Formula	Space group	Theory	Electronic density of states near the Fermi level (within about 0.4 eV) [states/eV per atom]	Spin polarization ratio near the Fermi energy [%]
ZrVH$_4$	No. 166	DFT (PBE)	0.461	8.47